Relaxed structures from a DFT study of Fe on W's site beside O on Se's site in free-standing monolayer 2H-WSe2

They can include metastable forms and reference structures, such as a clean host or a free molecule. Learned potentials proposed many of the starting structures, and made any amorphous part.

A slab (FeOSe71W35, charge -2, net moment 4 μB), relaxed in HSE06:
108
Lattice="19.7233 0 0 -9.8616 17.0809 0 0 0 19" pbc="T T F"
Se -0.026 2 7.685
Se 16.434 1.922 7.919
Se -1.672 4.785 7.908
Se 1.654 4.786 7.902
Se -0.003 7.624 7.943
Se 4.931 16.133 7.948
Se 8.238 16.127 7.942
Se 3.23 1.888 7.958
Se 6.554 1.896 7.979
Se 9.855 1.901 7.99
Se 13.15 1.905 7.978
Se 4.925 4.739 7.967
Se 8.211 4.74 7.995
Se 11.498 4.745 7.992
Se 14.78 4.758 7.966
Se -3.294 7.606 7.966
Se 3.29 7.602 7.97
Se 6.571 7.588 7.99
Se 9.858 7.587 7.997
Se 13.145 7.593 7.992
Se -4.926 10.434 7.984
Se -1.641 10.45 7.975
Se 4.934 10.441 7.983
Se 8.215 10.43 7.994
Se 11.51 10.429 7.993
Se 1.648 10.451 7.974
Se -6.557 13.261 7.968
Se -3.278 13.28 7.981
Se 0.005 13.29 7.979
Se 3.292 13.289 7.98
Se 6.581 13.283 7.968
Se 9.863 13.261 7.969
Se -8.201 16.088 7.958
Se -4.904 16.111 7.952
Se -1.637 16.132 7.983
Se 1.646 16.136 7.978
Fe 0.017 0.182 9.525
W -1.58 2.861 9.506
W 1.482 2.88 9.511
W 9.865 0.001 9.644
W 16.429 0.03 9.582
W 4.887 2.845 9.62
W 8.199 2.839 9.648
W 11.506 2.846 9.647
W 14.818 2.861 9.616
W -3.286 5.704 9.615
W -0.003 5.708 9.573
W 3.276 5.69 9.614
W 6.556 5.686 9.645
W 13.15 5.693 9.645
W -4.923 8.539 9.645
W -1.642 8.545 9.625
W 1.638 8.546 9.624
W 4.924 8.54 9.643
W -6.557 11.38 9.648
W -3.282 11.384 9.643
W 0.005 11.392 9.638
W 3.289 11.389 9.64
W 6.567 11.394 9.645
W 9.864 11.381 9.647
W -4.922 14.231 9.635
W -1.637 14.232 9.642
W 1.647 14.239 9.639
W 4.943 14.246 9.628
W 8.234 14.206 9.62
W 11.514 14.177 9.625
W -6.558 17.024 9.599
W -3.292 17.075 9.635
W 3.299 17.078 9.628
W 9.856 5.689 9.655
W 8.211 8.532 9.654
W 11.505 8.535 9.655
O -0.011 2.039 10.504
Se 3.133 1.89 11.206
Se 16.539 1.915 11.228
Se -1.614 4.705 11.235
Se 1.594 4.71 11.244
Se -8.246 16.155 11.223
Se 8.284 16.207 11.213
Se 6.524 1.895 11.292
Se 9.856 1.897 11.305
Se 13.183 1.9 11.286
Se 4.893 4.726 11.289
Se 8.2 4.736 11.307
Se 11.509 4.739 11.309
Se 14.814 4.741 11.288
Se -3.271 7.581 11.293
Se -0.003 7.574 11.27
Se 3.269 7.578 11.287
Se 6.559 7.583 11.308
Se 9.857 7.588 11.315
Se 13.157 7.587 11.308
Se -4.92 10.433 11.309
Se -1.635 10.433 11.296
Se 1.645 10.435 11.296
Se 4.928 10.441 11.304
Se 8.212 10.44 11.307
Se 11.51 10.439 11.309
Se -6.567 13.283 11.306
Se -3.284 13.284 11.3
Se 0.008 13.287 11.302
Se 3.301 13.297 11.293
Se 6.588 13.308 11.296
Se 9.86 13.289 11.298
Se -4.936 16.13 11.296
Se -1.645 16.133 11.299
Se 1.66 16.138 11.298
Se 4.971 16.156 11.276

A slab (FeOSe71W35, charge -2, net moment 6 μB), relaxed in HSE06:
108
Lattice="19.7233 0 0 -9.8616 17.0809 0 0 0 19" pbc="T T F"
Se 0 1.963 7.677
Se 3.276 1.916 7.925
Se 16.447 1.917 7.925
Se -1.661 4.765 7.904
Se 1.661 4.765 7.904
Se 0 7.614 7.938
Se -6.532 13.255 7.946
Se 6.533 13.255 7.947
Se 6.569 1.9 7.978
Se 9.862 1.902 7.99
Se 13.154 1.9 7.979
Se 8.22 4.745 7.99
Se 11.504 4.745 7.99
Se 4.939 4.75 7.965
Se 14.784 4.75 7.965
Se -3.289 7.596 7.96
Se 3.29 7.596 7.96
Se 6.577 7.593 7.985
Se 9.862 7.593 7.996
Se 13.147 7.593 7.985
Se -4.923 10.43 7.982
Se -1.643 10.445 7.968
Se 1.643 10.445 7.968
Se 4.923 10.43 7.982
Se 8.217 10.441 7.989
Se 11.506 10.441 7.989
Se -3.275 13.284 7.977
Se 0 13.287 7.976
Se 3.275 13.284 7.978
Se 9.862 13.313 8.007
Se -8.198 16.1 7.969
Se -4.913 16.126 7.954
Se -1.637 16.134 7.976
Se 1.638 16.134 7.976
Se 4.913 16.126 7.954
Se 8.199 16.1 7.971
W -1.557 2.848 9.507
W 1.557 2.848 9.506
W 3.316 0.022 9.592
W 9.862 -0.001 9.643
W 16.407 0.023 9.593
Fe 0.001 0.242 9.562
W 8.21 2.847 9.646
W 11.514 2.847 9.646
W 4.9 2.853 9.616
W 14.823 2.853 9.617
W -3.277 5.693 9.608
W 0 5.696 9.567
W 3.277 5.693 9.608
W 6.57 5.695 9.642
W 13.153 5.695 9.642
W -4.92 8.532 9.639
W -1.64 8.54 9.618
W 1.64 8.54 9.618
W 4.92 8.532 9.639
W -6.559 11.385 9.643
W -3.278 11.385 9.637
W 0 11.386 9.633
W 3.278 11.384 9.637
W 6.559 11.385 9.644
W 9.862 11.391 9.646
W -8.124 14.195 9.626
W -4.925 14.227 9.631
W -1.637 14.237 9.638
W 1.637 14.237 9.638
W 4.925 14.227 9.631
W 8.124 14.195 9.627
W -3.285 17.073 9.631
W 3.285 17.073 9.632
W 9.862 5.692 9.653
W 8.213 8.544 9.651
W 11.51 8.544 9.651
O -0.001 2.018 10.507
Se 3.173 1.917 11.23
Se 16.55 1.918 11.23
Se -1.603 4.694 11.229
Se 1.603 4.694 11.229
Se -8.237 16.16 11.213
Se 8.237 16.159 11.213
Se 6.538 1.898 11.288
Se 9.862 1.898 11.303
Se 13.185 1.898 11.288
Se 4.904 4.738 11.283
Se 8.209 4.742 11.307
Se 11.515 4.742 11.307
Se 14.819 4.739 11.283
Se -3.266 7.572 11.285
Se 0 7.565 11.262
Se 3.267 7.572 11.285
Se 6.564 7.589 11.305
Se 9.862 7.594 11.309
Se 13.159 7.589 11.305
Se -4.916 10.428 11.299
Se -1.637 10.427 11.292
Se 1.637 10.427 11.292
Se 4.916 10.428 11.3
Se 8.215 10.448 11.306
Se 11.509 10.449 11.306
Se -6.537 13.273 11.322
Se -3.281 13.287 11.295
Se 0 13.281 11.298
Se 3.281 13.287 11.295
Se 6.537 13.272 11.323
Se 9.862 13.332 11.261
Se -4.946 16.145 11.282
Se -1.648 16.134 11.301
Se 1.648 16.134 11.301
Se 4.946 16.145 11.283

A slab (FeOSe71W35, charge -2, net moment 4 μB), relaxed in HSE06:
108
Lattice="19.7233 0 0 -9.8616 17.0809 0 0 0 19" pbc="T T F"
Se -0.024 1.998 7.684
Se 16.434 1.921 7.917
Se -1.671 4.784 7.906
Se 1.656 4.785 7.901
Se -0.002 7.623 7.942
Se 4.931 16.132 7.947
Se 8.238 16.125 7.941
Se 3.231 1.887 7.958
Se 6.555 1.896 7.98
Se 9.856 1.901 7.99
Se 13.151 1.905 7.978
Se 4.927 4.739 7.967
Se 8.212 4.74 7.995
Se 11.5 4.745 7.992
Se 14.781 4.758 7.965
Se -3.293 7.606 7.965
Se 3.292 7.601 7.969
Se 6.572 7.588 7.99
Se 9.859 7.587 7.998
Se 13.146 7.593 7.992
Se -4.924 10.433 7.984
Se -1.64 10.449 7.975
Se 4.934 10.44 7.983
Se 8.216 10.43 7.994
Se 11.511 10.429 7.994
Se 1.649 10.45 7.974
Se -6.555 13.26 7.968
Se -3.277 13.279 7.982
Se 0.006 13.29 7.979
Se 3.292 13.289 7.98
Se 6.58 13.281 7.968
Se 9.864 13.261 7.969
Se -8.198 16.086 7.954
Se -4.903 16.111 7.952
Se -1.636 16.132 7.983
Se 1.646 16.136 7.978
Fe 0.021 0.176 9.522
W -1.58 2.86 9.503
W 1.483 2.879 9.511
W 9.866 0.001 9.645
W 16.43 0.03 9.581
W 4.888 2.845 9.62
W 8.2 2.839 9.648
W 11.507 2.846 9.647
W 14.819 2.86 9.615
W -3.284 5.704 9.613
W -0.001 5.707 9.572
W 3.277 5.689 9.614
W 6.557 5.686 9.646
W 13.151 5.692 9.645
W -4.921 8.539 9.645
W -1.641 8.544 9.624
W 1.639 8.545 9.624
W 4.925 8.54 9.644
W -6.556 11.38 9.648
W -3.28 11.383 9.643
W 0.006 11.391 9.638
W 3.289 11.389 9.64
W 6.567 11.393 9.645
W 9.865 11.381 9.648
W -4.921 14.23 9.636
W -1.636 14.232 9.642
W 1.647 14.238 9.639
W 4.943 14.245 9.628
W 8.234 14.205 9.619
W 11.515 14.177 9.624
W -6.557 17.024 9.6
W -3.291 17.075 9.635
W 3.299 17.077 9.628
W 9.857 5.689 9.656
W 8.212 8.532 9.655
W 11.506 8.535 9.656
O -0.01 2.039 10.503
Se 3.134 1.89 11.206
Se 16.54 1.914 11.227
Se -1.612 4.703 11.234
Se 1.596 4.71 11.243
Se -8.244 16.154 11.224
Se 8.285 16.207 11.211
Se 6.525 1.895 11.292
Se 9.858 1.897 11.305
Se 13.185 1.9 11.286
Se 4.894 4.726 11.289
Se 8.202 4.736 11.308
Se 11.511 4.739 11.31
Se 14.816 4.74 11.287
Se -3.27 7.579 11.293
Se -0.001 7.573 11.27
Se 3.27 7.577 11.287
Se 6.56 7.583 11.309
Se 9.858 7.588 11.316
Se 13.158 7.587 11.309
Se -4.918 10.433 11.31
Se -1.634 10.432 11.296
Se 1.646 10.434 11.295
Se 4.928 10.441 11.305
Se 8.213 10.441 11.307
Se 11.512 10.438 11.31
Se -6.566 13.282 11.306
Se -3.283 13.284 11.301
Se 0.009 13.287 11.302
Se 3.302 13.296 11.293
Se 6.588 13.308 11.296
Se 9.861 13.289 11.297
Se -4.935 16.13 11.296
Se -1.644 16.133 11.3
Se 1.661 16.138 11.298
Se 4.971 16.156 11.276

A slab (FeOSe71W35, charge +2), relaxed in HSE06:
108
Lattice="19.7233 0 0 -9.8616 17.0809 0 0 0 19" pbc="T T F"
Se 0 1.858 7.724
Se 3.272 1.908 7.892
Se 6.569 1.905 7.939
Se 9.862 1.906 7.947
Se 13.154 1.905 7.938
Se 16.452 1.908 7.892
Se -1.654 4.741 7.882
Se 1.654 4.741 7.882
Se 4.939 4.747 7.924
Se 8.221 4.746 7.949
Se 11.503 4.746 7.949
Se 14.784 4.747 7.924
Se -3.292 7.589 7.928
Se 0 7.601 7.906
Se 3.292 7.589 7.928
Se 6.578 7.59 7.944
Se 13.145 7.59 7.944
Se -4.937 10.437 7.945
Se -1.646 10.44 7.933
Se 1.645 10.44 7.933
Se 4.937 10.437 7.945
Se 8.221 10.439 7.947
Se 11.502 10.439 7.947
Se -6.56 13.281 7.912
Se -3.284 13.286 7.939
Se 0 13.29 7.939
Se 3.284 13.286 7.939
Se 6.559 13.281 7.912
Se 9.862 13.303 7.924
Se -4.919 16.128 7.907
Se -1.641 16.14 7.94
Se 1.641 16.14 7.94
Se 4.919 16.127 7.907
Se 9.862 7.592 7.954
Se -8.285 16.167 7.978
Se 8.285 16.167 7.978
Fe 0.001 0.195 9.462
W -1.524 2.8 9.491
W 1.525 2.8 9.491
W 0 5.679 9.544
W 3.295 0.009 9.556
W 6.56 0.004 9.595
W 9.862 0.008 9.606
W 13.163 0.004 9.594
W 16.428 0.009 9.556
W 8.21 2.848 9.609
W 11.514 2.848 9.609
W 4.896 2.85 9.585
W 14.827 2.85 9.584
W 3.283 5.671 9.576
W 6.569 5.691 9.606
W 9.862 5.693 9.616
W 13.154 5.691 9.606
W 16.44 5.671 9.576
W -1.641 8.53 9.586
W 1.641 8.53 9.586
W 4.931 8.532 9.603
W 8.214 8.545 9.613
W 11.51 8.545 9.613
W 14.793 8.532 9.603
W -6.586 11.405 9.604
W -3.288 11.386 9.601
W 0 11.386 9.598
W 3.288 11.386 9.6
W 6.586 11.405 9.603
W 9.862 11.409 9.605
W -8.19 14.219 9.583
W -4.944 14.245 9.591
W -1.644 14.241 9.601
W 1.644 14.241 9.601
W 4.944 14.244 9.59
W 8.19 14.219 9.582
O 0.001 1.915 10.478
Se -8.341 16.25 11.098
Se 8.342 16.25 11.097
Se 3.18 1.903 11.208
Se 16.543 1.902 11.208
Se -1.601 4.671 11.2
Se 1.601 4.671 11.2
Se 0 7.559 11.237
Se 6.541 1.902 11.257
Se 9.862 1.902 11.272
Se 13.183 1.902 11.257
Se 4.908 4.736 11.257
Se 8.211 4.743 11.275
Se 11.513 4.743 11.275
Se 14.816 4.735 11.256
Se -3.273 7.566 11.251
Se 3.273 7.566 11.251
Se 6.567 7.587 11.273
Se 9.862 7.594 11.276
Se 13.156 7.587 11.273
Se -4.933 10.438 11.261
Se -1.642 10.427 11.257
Se 1.642 10.426 11.257
Se 4.933 10.438 11.261
Se 8.22 10.45 11.271
Se 11.503 10.45 11.271
Se -6.569 13.307 11.274
Se -3.293 13.291 11.257
Se 0 13.286 11.262
Se 3.292 13.291 11.257
Se 6.568 13.307 11.274
Se 9.862 13.331 11.252
Se -4.955 16.144 11.253
Se -1.652 16.14 11.263
Se 1.652 16.14 11.263
Se 4.955 16.144 11.252

A slab (FeOSe71W35, charge +2, net moment 2 μB), relaxed in HSE06:
108
Lattice="19.7233 0 0 -9.8616 17.0809 0 0 0 19" pbc="T T F"
Se -0.006 1.971 7.699
Se 3.249 1.906 7.929
Se 16.466 1.908 7.919
Se 4.931 4.743 7.946
Se 14.783 4.746 7.947
Se -1.665 4.789 7.889
Se 1.662 4.781 7.891
Se -3.293 7.602 7.949
Se -0.003 7.622 7.925
Se 3.294 7.603 7.949
Se -6.554 13.262 7.932
Se 6.562 13.264 7.931
Se 9.861 13.254 7.947
Se -8.237 16.099 7.948
Se -4.925 16.12 7.929
Se 4.926 16.122 7.928
Se 6.563 1.9 7.96
Se 9.858 1.901 7.97
Se 13.159 1.905 7.961
Se 8.217 4.741 7.973
Se 11.505 4.738 7.973
Se 6.577 7.581 7.968
Se 9.859 7.579 7.977
Se 13.147 7.587 7.967
Se -4.935 10.432 7.966
Se 1.649 10.449 7.955
Se 4.933 10.434 7.968
Se 8.216 10.422 7.965
Se 11.509 10.418 7.968
Se -1.645 10.452 7.954
Se -3.282 13.284 7.963
Se 0 13.292 7.961
Se 3.288 13.29 7.961
Se -1.643 16.141 7.964
Se 1.647 16.138 7.963
Se 8.255 16.119 7.957
Fe 0.025 0.093 9.493
W -1.528 2.87 9.499
W 1.502 2.861 9.505
W 6.551 -0.001 9.617
W 9.866 0.005 9.629
W 13.17 0.005 9.617
W 4.895 2.848 9.606
W 8.205 2.844 9.633
W 11.511 2.84 9.633
W 14.835 2.849 9.605
W 0.003 5.702 9.56
W 3.283 5.691 9.598
W 6.56 5.682 9.63
W 9.863 5.682 9.64
W 13.155 5.69 9.63
W 16.434 5.69 9.598
W -4.928 8.533 9.628
W -1.642 8.548 9.609
W 1.639 8.541 9.608
W 4.933 8.531 9.627
W 8.212 8.534 9.637
W 11.507 8.528 9.637
W -6.578 11.392 9.627
W -3.29 11.384 9.625
W 0.004 11.391 9.621
W 3.289 11.393 9.624
W 6.58 11.391 9.627
W 9.862 11.369 9.626
W -4.942 14.238 9.614
W -1.643 14.244 9.625
W 1.645 14.24 9.624
W 4.951 14.238 9.613
W 8.195 14.195 9.597
W 11.53 14.187 9.597
W -6.577 17.061 9.581
W 6.57 17.075 9.58
O -0.009 2.039 10.512
Se 3.153 1.905 11.21
Se 16.567 1.907 11.215
Se -1.607 4.712 11.226
Se 1.603 4.706 11.228
Se -8.292 16.184 11.182
Se 8.308 16.201 11.172
Se 6.533 1.897 11.281
Se 9.858 1.897 11.296
Se 13.19 1.902 11.279
Se 4.898 4.73 11.28
Se 8.206 4.738 11.298
Se 11.516 4.735 11.299
Se 14.817 4.734 11.278
Se -3.271 7.577 11.276
Se -0.003 7.574 11.258
Se 3.272 7.579 11.276
Se 6.566 7.578 11.298
Se 9.858 7.582 11.301
Se 13.158 7.583 11.299
Se -4.932 10.434 11.289
Se -1.641 10.437 11.283
Se 1.645 10.434 11.282
Se 4.93 10.436 11.286
Se 8.216 10.435 11.297
Se 11.508 10.431 11.295
Se -6.57 13.293 11.297
Se -3.292 13.29 11.281
Se 0 13.289 11.287
Se 3.297 13.296 11.282
Se 6.577 13.294 11.296
Se 9.86 13.287 11.264
Se -4.959 16.136 11.278
Se -1.654 16.142 11.285
Se 1.659 16.139 11.286
Se 4.96 16.138 11.277

A slab (FeOSe71W35, charge +1, net moment 1 μB), relaxed in HSE06:
108
Lattice="19.7233 0 0 -9.8616 17.0809 0 0 0 19" pbc="T T F"
Se 0 1.976 7.697
Se 3.255 1.907 7.927
Se 16.467 1.908 7.927
Se 4.936 4.746 7.95
Se 14.787 4.746 7.95
Se -1.663 4.784 7.894
Se 1.663 4.784 7.894
Se 0 7.623 7.928
Se -6.559 13.264 7.937
Se 6.559 13.265 7.937
Se -4.927 16.122 7.932
Se 4.927 16.122 7.932
Se 6.562 1.902 7.964
Se 9.862 1.902 7.973
Se 13.161 1.902 7.964
Se 8.219 4.739 7.976
Se 11.505 4.739 7.976
Se -3.294 7.602 7.952
Se 3.294 7.602 7.952
Se 6.576 7.583 7.972
Se 9.862 7.579 7.98
Se 13.148 7.583 7.972
Se -4.934 10.434 7.97
Se 4.934 10.434 7.97
Se 8.215 10.419 7.971
Se 11.508 10.419 7.971
Se -1.646 10.45 7.959
Se 1.646 10.45 7.959
Se -3.286 13.287 7.966
Se 0 13.294 7.964
Se 3.286 13.287 7.966
Se 9.862 13.253 7.952
Se -8.252 16.112 7.961
Se -1.645 16.139 7.967
Se 1.645 16.139 7.967
Se 8.253 16.112 7.962
Fe 0.001 0.116 9.503
W -1.519 2.863 9.503
W 1.518 2.863 9.503
W 6.553 0.001 9.619
W 9.862 0.006 9.631
W 13.17 0.001 9.619
W 8.208 2.841 9.635
W 11.516 2.841 9.635
W 4.893 2.85 9.608
W 14.83 2.851 9.608
W -3.284 5.689 9.6
W 0 5.704 9.562
W 3.284 5.689 9.6
W 6.566 5.685 9.632
W 9.862 5.684 9.642
W 13.158 5.685 9.632
W -1.642 8.543 9.611
W 1.642 8.543 9.611
W 4.93 8.534 9.63
W 8.214 8.529 9.639
W 11.509 8.529 9.639
W 14.793 8.534 9.63
W -3.289 11.388 9.627
W 0 11.393 9.623
W 3.29 11.388 9.627
W 6.579 11.39 9.63
W 9.862 11.369 9.629
W 13.145 11.39 9.63
W -4.946 14.24 9.616
W -1.645 14.241 9.627
W 1.645 14.241 9.627
W 4.946 14.24 9.616
W 8.197 14.189 9.602
W 11.527 14.189 9.602
W -6.576 17.068 9.583
W 6.576 17.069 9.583
O 0 2.037 10.514
Se 3.157 1.907 11.213
Se 16.566 1.907 11.214
Se -1.603 4.707 11.227
Se 1.603 4.707 11.228
Se -8.302 16.193 11.18
Se 8.302 16.193 11.179
Se 6.533 1.899 11.281
Se 9.862 1.898 11.297
Se 13.19 1.899 11.281
Se 4.903 4.733 11.28
Se 8.208 4.735 11.299
Se 11.515 4.735 11.299
Se 14.82 4.733 11.28
Se -3.273 7.577 11.277
Se 0 7.575 11.259
Se 3.273 7.577 11.277
Se 6.565 7.58 11.298
Se 9.862 7.582 11.303
Se 13.159 7.58 11.298
Se -4.93 10.436 11.29
Se -1.642 10.435 11.283
Se 1.642 10.435 11.283
Se 4.93 10.436 11.29
Se 8.216 10.431 11.297
Se 11.508 10.431 11.297
Se -6.572 13.293 11.298
Se -3.295 13.292 11.282
Se 0 13.29 11.289
Se 3.295 13.292 11.282
Se 6.573 13.293 11.298
Se 9.862 13.284 11.269
Se -4.96 16.139 11.279
Se -1.656 16.14 11.286
Se 1.656 16.14 11.286
Se 4.96 16.139 11.279

A slab (FeOSe71W35, charge +1, net moment 1 μB), relaxed in rev-vdW-DF2:
108
Lattice="19.8263 0 0 -9.9132 17.1701 0 0 0 19" pbc="T T F"
Se -0.001 1.838 7.738
Se 9.913 13.328 7.839
Se 3.265 1.929 7.867
Se 6.595 1.917 7.889
Se 9.913 1.915 7.898
Se 13.232 1.917 7.89
Se 16.56 1.929 7.867
Se -1.658 4.767 7.852
Se 1.658 4.767 7.852
Se 4.959 4.768 7.882
Se 8.261 4.766 7.9
Se 11.566 4.766 7.9
Se 14.868 4.767 7.883
Se -3.307 7.629 7.879
Se 0 7.642 7.861
Se 3.307 7.629 7.879
Se 6.609 7.624 7.892
Se 9.913 7.621 7.896
Se 13.217 7.623 7.892
Se -4.958 10.488 7.884
Se -1.654 10.497 7.88
Se 1.654 10.497 7.88
Se 4.958 10.488 7.884
Se 8.258 10.478 7.882
Se 11.568 10.478 7.882
Se -6.599 13.344 7.855
Se 6.599 13.344 7.856
Se -3.303 13.358 7.879
Se 0 13.363 7.883
Se 3.303 13.358 7.879
Se -8.299 16.215 7.859
Se -4.96 16.219 7.857
Se -1.655 16.228 7.888
Se 1.655 16.228 7.889
Se 4.96 16.219 7.858
Se 8.3 16.215 7.86
Fe 9.914 17.158 9.36
W 3.281 0.001 9.525
W 16.546 0.001 9.527
W -1.525 2.843 9.507
W 1.524 2.843 9.508
W 0 5.722 9.53
W -4.97 14.317 9.548
W 4.97 14.317 9.549
W 8.27 14.301 9.516
W 11.556 14.301 9.515
W 6.587 0.007 9.561
W 9.913 0.007 9.573
W 13.239 0.007 9.562
W 4.92 2.863 9.563
W 8.25 2.859 9.579
W 11.576 2.859 9.58
W 14.906 2.862 9.564
W -3.299 5.712 9.554
W 3.3 5.711 9.554
W 6.602 5.718 9.576
W 9.913 5.718 9.583
W 13.225 5.718 9.577
W -4.955 8.58 9.569
W -1.65 8.582 9.556
W 1.65 8.581 9.556
W 4.955 8.58 9.569
W 8.259 8.58 9.574
W 11.567 8.58 9.574
W -3.309 11.45 9.562
W 3.309 11.45 9.562
W 9.913 11.446 9.553
W 0 11.451 9.561
W 6.616 11.453 9.559
W 13.211 11.453 9.559
W -1.656 14.315 9.564
W 1.656 14.315 9.564
O -0.001 2.072 10.555
Se -8.387 16.317 11.092
Se 8.389 16.317 11.092
Se 3.191 1.911 11.208
Se 6.573 1.908 11.249
Se 16.635 1.911 11.209
Se -1.616 4.731 11.216
Se 1.617 4.732 11.216
Se 4.935 4.761 11.249
Se 14.892 4.761 11.25
Se -3.293 7.619 11.242
Se 0 7.617 11.231
Se 3.293 7.619 11.242
Se -4.961 10.498 11.244
Se -1.653 10.492 11.24
Se 1.653 10.491 11.24
Se 4.961 10.498 11.244
Se 8.264 10.499 11.245
Se 11.563 10.499 11.245
Se -6.628 13.381 11.229
Se -3.317 13.363 11.238
Se 0 13.36 11.244
Se 3.317 13.363 11.238
Se 6.629 13.381 11.23
Se 9.913 13.373 11.215
Se -4.995 16.224 11.229
Se -1.666 16.223 11.245
Se 1.666 16.223 11.245
Se 4.995 16.224 11.23
Se 9.913 1.908 11.259
Se 13.253 1.908 11.25
Se 8.253 4.765 11.262
Se 11.573 4.765 11.262
Se 6.603 7.629 11.256
Se 9.913 7.631 11.26
Se 13.223 7.629 11.257

A slab (FeOSe71W35, net moment 2 μB), relaxed in rev-vdW-DF2:
108
Lattice="19.8263 0 0 -9.9132 17.1701 0 0 0 19" pbc="T T F"
Se 0 2.005 7.673
Se 3.266 1.919 7.905
Se 6.592 1.912 7.947
Se 13.234 1.912 7.947
Se 16.561 1.919 7.906
Se -1.67 4.806 7.886
Se 1.67 4.806 7.885
Se 4.958 4.77 7.936
Se 14.868 4.77 7.936
Se -3.311 7.644 7.937
Se 3.311 7.645 7.937
Se 0 7.665 7.912
Se -1.656 10.508 7.944
Se 1.656 10.508 7.944
Se -6.618 13.35 7.931
Se 6.617 13.349 7.931
Se 9.913 13.302 7.92
Se -3.311 13.36 7.948
Se 0 13.367 7.947
Se 3.311 13.36 7.949
Se -4.97 16.211 7.919
Se 4.971 16.211 7.919
Se 9.913 1.911 7.958
Se 8.26 4.764 7.962
Se 11.566 4.764 7.962
Se 6.609 7.624 7.959
Se 9.913 7.619 7.965
Se 13.218 7.624 7.959
Se -4.963 10.495 7.952
Se 4.964 10.495 7.953
Se 8.258 10.473 7.958
Se 11.568 10.473 7.958
Se -8.346 16.22 7.952
Se -1.659 16.225 7.952
Se 1.659 16.225 7.952
Se 8.347 16.22 7.953
Fe 0 0.116 9.487
W -1.521 2.865 9.508
W 1.521 2.865 9.507
W 6.58 0.004 9.62
W 9.913 0.005 9.633
W 13.247 0.004 9.621
W 4.913 2.862 9.61
W 8.248 2.854 9.637
W 11.579 2.854 9.638
W 14.913 2.862 9.61
W -3.302 5.725 9.606
W 0 5.739 9.566
W 3.302 5.725 9.606
W 6.598 5.714 9.636
W 9.913 5.713 9.646
W 13.228 5.714 9.636
W -4.954 8.585 9.633
W -1.65 8.59 9.614
W 1.65 8.59 9.614
W 4.954 8.585 9.633
W 8.258 8.572 9.644
W 11.568 8.572 9.644
W 9.913 11.428 9.635
W -6.613 11.453 9.633
W -3.311 11.452 9.629
W 0 11.457 9.626
W 3.311 11.452 9.629
W 6.613 11.453 9.633
W -4.977 14.318 9.617
W -1.658 14.316 9.628
W 1.658 14.316 9.628
W 4.977 14.318 9.618
W 8.295 14.265 9.606
W 11.532 14.265 9.606
W -6.648 17.16 9.575
W 6.648 17.16 9.576
O 0 2.064 10.541
Se 3.164 1.913 11.235
Se 16.661 1.913 11.236
Se -1.613 4.732 11.246
Se 1.613 4.731 11.246
Se -8.401 16.308 11.166
Se 8.401 16.309 11.167
Se 6.561 1.908 11.301
Se 9.913 1.906 11.317
Se 13.265 1.907 11.302
Se 4.926 4.755 11.301
Se 8.25 4.759 11.32
Se 11.577 4.759 11.32
Se 14.9 4.755 11.302
Se -3.29 7.622 11.301
Se 0 7.618 11.283
Se 3.29 7.622 11.301
Se 6.597 7.621 11.319
Se 9.913 7.621 11.327
Se 13.229 7.621 11.319
Se -4.959 10.497 11.313
Se -1.652 10.495 11.303
Se 1.652 10.495 11.303
Se 4.959 10.497 11.314
Se 8.256 10.485 11.319
Se 11.57 10.485 11.318
Se 9.913 13.336 11.316
Se -6.628 13.376 11.309
Se -3.32 13.367 11.303
Se 0 13.364 11.308
Se 3.32 13.367 11.303
Se 6.629 13.376 11.309
Se -5.01 16.231 11.289
Se -1.671 16.226 11.304
Se 1.67 16.226 11.304
Se 5.01 16.231 11.29
